Ga for Ge in plane 3 (site 5, with 2 Ge and 2 Si as neighbours) at a contact of amorphous Ti0.50(Si,Ge)0.50 on Si0.5Ge0.5, wide sample 7
functional: DFT-r2SCAN
volume increase due to the dopant: -1.27 Å³
residual energy (dopant removed): 0.00018 eV
absolute value of the volume change that persists after the dopant is removed: 0.28 Å³

phosphorus impurity occupying silicon site 1 in plane 4, surrounded by 4 Si, at an amorphous Ti₀.₃₃Si₀.₆₇ contact on silicon (sample 3)
functional: DFT-r2SCAN
volume increase due to the dopant: -1.77 Å³
residual energy (dopant removed): 0.00051 eV
absolute value of the volume change that persists after the dopant is removed: 0.37 Å³

aluminum impurity occupying silicon site 1 in plane 4, surrounded by 4 Si, at an amorphous Co₀.₅₀Si₀.₅₀ contact on silicon (sample 1)
functional: DFT-r2SCAN
volume increase due to the dopant: 1.92 Å³
residual energy (dopant removed): 0.00028 eV
absolute value of the volume change that persists after the dopant is removed: 0.025 Å³

boron impurity occupying silicon site 1 in plane 2, surrounded by 4 Si, at an amorphous Co₀.₅₀Si₀.₅₀ contact on silicon (sample 3)
functional: DFT-r2SCAN
volume increase due to the dopant: -10.4 Å³
residual energy (dopant removed): -0.022 eV
absolute value of the volume change that persists after the dopant is removed: 0.59 Å³

B substituting for Si in atomic layer 1 of the interface between amorphous Ni₀.₅₀Si₀.₅₀ and Si (site 3, coordinated by 2 Ni and 3 Si, sample 4)
functional: DFT-r2SCAN
volume increase due to the dopant: -10.3 Å³
residual energy (dopant removed): 0.00063 eV
absolute value of the volume change that persists after the dopant is removed: 0.34 Å³

Ga substituting for Si in atomic layer 2 of the interface between amorphous Ti₀.₅₀Si₀.₅₀ and Si (site 3, coordinated by 1 Ti and 4 Si, sample 7)
functional: DFT-r2SCAN
volume increase due to the dopant: 1.13 Å³
residual energy (dopant removed): -0.00022 eV
absolute value of the volume change that persists after the dopant is removed: 0.078 Å³

sample 4 of the Si/amorphous Hf₀.₅₀Si₀.₅₀ junction with Si replaced by B at site 1 of the film (neighbour shell of 3 Hf and 3 Si)
functional: DFT-r2SCAN
volume increase due to the dopant: -6.23 Å³
residual energy (dopant removed): 0.00023 eV
absolute value of the volume change that persists after the dopant is removed: 0.23 Å³

arsenic impurity occupying silicon site 2 in plane 5, surrounded by 4 Si, at an amorphous Hf₀.₅₀Si₀.₅₀ contact on silicon (sample 2)
functional: DFT-r2SCAN
volume increase due to the dopant: 4.76 Å³
residual energy (dopant removed): 0.00085 eV
absolute value of the volume change that persists after the dopant is removed: 0.35 Å³

Sb for Si in plane 3 (site 4, with 4 Si as neighbours) at a contact of amorphous Co0.50Si0.50 on Si, sample 2
functional: DFT-r2SCAN
volume increase due to the dopant: 8.77 Å³
residual energy (dopant removed): 0.00067 eV
absolute value of the volume change that persists after the dopant is removed: 0.47 Å³

As for Si in plane 1 (site 1, with 4 Si as neighbours) at a contact of amorphous Ni0.50Si0.50 on Si, sample 3
functional: DFT-r2SCAN
volume increase due to the dopant: 2.48 Å³
residual energy (dopant removed): 0.00043 eV
absolute value of the volume change that persists after the dopant is removed: 0.013 Å³

B_Si at the a-Ti₀.₅₀Si₀.₅₀/Si contact (plane 3, site 1, 4 Si neighbours, wide sample 1)
functional: DFT-r2SCAN
volume increase due to the dopant: -10.0 Å³
residual energy (dopant removed): 0.00035 eV
absolute value of the volume change that persists after the dopant is removed: 0.39 Å³

indium impurity occupying silicon site 1 in plane 3, surrounded by 4 Si, at an amorphous Ti₀.₃₃Si₀.₆₇ contact on silicon (sample 2)
functional: DFT-r2SCAN
volume increase due to the dopant: 2.10 Å³
residual energy (dopant removed): -1e-05 eV
absolute value of the volume change that persists after the dopant is removed: 0.29 Å³